DFT results

formula	symmetry	theory	DOS(EF)/(mean DOS on the fuller side)	average electronic DOS on the fuller side of EF [per eV per atom]
Zr₃C₂Bi	P6₃/mmc, #194	r2SCAN	0.622	0.51
Zr₃Al₃C₅	P6₃/mmc, #194	r2SCAN	0.491	0.17